| formula | symmetry | case | method | result |
|---|---|---|---|---|
| Y2Pt3AuAl4 | P-4m2, tetragonal | neutral Au-on-Y antisite, 30-atom host supercell, chemical potentials taken from the elemental phases | r²SCAN | formation energy 3.42 eV |
| Ca2Pd2Ge (010) surface | C2/c, monoclinic | 11.2 Å thick film | HSE06 | work function 3.37 eV |